DFT results

| Crystal | System | Theory | Remark | Result |
|---|---|---|---|---|
| Ir(Me-amd)(CO)2 adsorbed on Ir(111) precovered with 7.4 O per nm² | 1.61 nm² cell, Me-amd: N,N'-dimethylacetamidinate | rev-vdW-DF2 | - | net Bader charge of the adsorbate 0.02 e; change in surface work function after adsorption -0.96 eV; highest unscaled harmonic adsorbate frequency ω_max 3041 cm-1 |
| SiH2I/IrSi(011) (b < a < c setting, Si-terminated) with 8.9 Cl/nm² preadsorbed | surface cell area 1.57 nm² | rev-vdW-DF2 | - | net Bader charge of the adsorbate 1.04 e; change in surface work function after adsorption -0.32 eV; highest unscaled harmonic adsorbate frequency ω_max 2186 cm-1 |
| CH3 adsorbed on Mo(110) already carrying 7.1 CO adsorbates per square nanometre | surface cell area 1.12 nm² | rev-vdW-DF2 | - | net Bader charge of the adsorbate -0.42 e; change in surface work function after adsorption -0.34 eV; highest unscaled harmonic adsorbate frequency ω_max 2882 cm-1 |
| ZnEt2 adsorbed on fluorinated MgO(111), with 13.1 bridging F per nm² | coverage 1.09 × 10¹⁴ cm⁻², molecular state | r2SCAN+rVV10 | - | net Bader charge of the adsorbate 0.02 e; shift in the local vacuum level above the surface upon adsorption 0.01 eV |
| HCOOH adsorbed on Ru(0001) already carrying 2.0 CH2CHCHCH2 adsorbates per square nanometre | surface cell area 1.02 nm² | rev-vdW-DF2 | - | net Bader charge of the adsorbate -0.14 e; change in surface work function after adsorption -0.31 eV; highest unscaled harmonic adsorbate frequency ω_max 2964 cm-1 |
| SiHCl3 on Si-terminated tetragonal MoSi2(112) with 5.6 preadsorbed I atoms per nm² | surface cell area 1.24 nm² | rev-vdW-DF2 | the surface itself rearranges; the search may have missed a lower arrangement of the layer | net Bader charge of the adsorbate -0.02 e; change in surface work function after adsorption -0.33 eV; highest unscaled harmonic adsorbate frequency ω_max 2233 cm-1 |
| OH adsorbed on GaN(10-10), with one F on each top Ga and one H on each top N | coverage 1.01 per nm², intact | r2SCAN+rVV10 | a bond of the surface opens | net Bader charge of the adsorbate -0.59 e; shift in the local vacuum level above the surface upon adsorption -0.20 eV; modulus of the adsorbate's Hirshfeld-projected spin magnetic moment 0.12 μB |
| SiH3SiHSiH3 adsorbed on Si-terminated C54-TiSi2(111) precovered with 5.9 I per nm² | 1.36 nm² cell | rev-vdW-DF2 | the surface itself rearranges; the layer rearranges into a higher form than its reference, and a lower one may exist; the layer has a lower arrangement that the search missed | net Bader charge of the adsorbate -0.01 e; change in surface work function after adsorption -0.18 eV; highest unscaled harmonic adsorbate frequency ω_max 2210 cm-1 |
| CH3NCH2 adsorbed on Si-terminated NbSi2(10-12) precovered with 5.9 N per nm² | 1.53 nm² cell | rev-vdW-DF2 | the surface itself rearranges; the layer rearranges into a lower form than its reference | net Bader charge of the adsorbate -1.33 e; change in surface work function after adsorption -0.37 eV; highest unscaled harmonic adsorbate frequency ω_max 3005 cm-1 |
| Co(CH3CH(CH3)NC(CH2)NCH(CH3)CH3)(iPr-amd) adsorbed on Co/Si-terminated CoSi2(110) | iPr-amd: N,N'-diisopropylacetamidinate | rev-vdW-DF2 | - | net Bader charge of the adsorbate -0.91 e; work function change upon adsorption at one adsorbate per 1.62 nm² -1.21 eV; highest unscaled harmonic adsorbate frequency ω_max 3062 cm-1 |
| AlH3(N(CH3)3) adsorbed on Al/Ni-terminated NiAl(110) precovered with 0.6 iPr-amd per nm² | 1.64 nm² cell, iPr-amd: N,N'-diisopropylacetamidinate | rev-vdW-DF2 | - | net Bader charge of the adsorbate 0.38 e; change in surface work function after adsorption -0.73 eV; highest unscaled harmonic adsorbate frequency ω_max 3043 cm-1 |
| ZrCp(NMe2)3 adsorbed on hydroxylated monoclinic HfO2(001), with 7.6 bridging OH per nm² | coverage 0.95 × 10¹⁴ cm⁻², molecular state | r2SCAN+rVV10 | at best metastable, as a reacted form is lower in r2SCAN+rVV10 | net Bader charge of the adsorbate 0.09 e; shift in the local vacuum level above the surface upon adsorption -0.57 eV |
| W(CH3)6 on Si-terminated tetragonal WSi2(112) with 6.4 preadsorbed Cl atoms per nm² | surface cell area 1.24 nm² | rev-vdW-DF2 | the surface itself rearranges; an adsorbed state may be short-lived; only a state on top of the layer, and a chemisorbed one may have been missed; the layer has a lower arrangement that the search missed; may include a further rebuilding of the surface | net Bader charge of the adsorbate 0.00 e; change in surface work function after adsorption 0.20 eV; highest unscaled harmonic adsorbate frequency ω_max 3051 cm-1 |
| NH adsorbed on Al/Ru-terminated RuAl(110) | - | rev-vdW-DF2 | - | net Bader charge of the adsorbate -0.98 e; work function change upon adsorption at one adsorbate per 1.01 nm² -0.21 eV; highest unscaled harmonic adsorbate frequency ω_max 3368 cm-1 |
| atomic I adsorbed on Rh(111) precovered with 3.0 PF3 per nm² | 1.01 nm² cell | rev-vdW-DF2 | - | net Bader charge of the adsorbate 0.02 e; change in surface work function after adsorption -0.25 eV; highest unscaled harmonic adsorbate frequency ω_max 131 cm-1 |
| CH3 adsorbed on Al/Co-terminated CoAl(110) precovered with 3.3 CH2CHCH2 per nm² | 0.91 nm² cell | rev-vdW-DF2 | - | net Bader charge of the adsorbate -0.60 e; change in surface work function after adsorption -0.18 eV; highest unscaled harmonic adsorbate frequency ω_max 2875 cm-1 |